First-principles data

r2SCAN predicts that Y4Ru3Zn (P4/mmm, No. 123) has a high-energy cut-off of the phonon spectrum of 28 meV.
r2SCAN predicts that NiSi2P3 (Imm2, No. 44) has a high-energy cut-off of the phonon spectrum of 64 meV.
PBEsol with spin–orbit coupling predicts that Sc5Bi4Se (I4/mmm, No. 139) has a high-energy cut-off of the phonon spectrum of 29 meV.
PBEsol gives YRhB4 (Pbam, No. 55) a high-energy cut-off of the phonon spectrum of 110 meV.
PBEsol on HSE06 bands with spin–orbit coupling gives valence-band holes in sphalerite-type cadmium telluride a high-energy cut-off of the phonon spectrum of 20 meV.
r2SCAN gives HoPd2Ge2 (I4/mmm) a high-energy cut-off of the phonon spectrum of 35 meV.
r2SCAN gives NiPd3Si4 (P21/m) a high-energy cut-off of the phonon spectrum of 51 meV.
r2SCAN gives La6Mg23C (Fm-3m, No. 225) a high-energy cut-off of the phonon spectrum of 37 meV.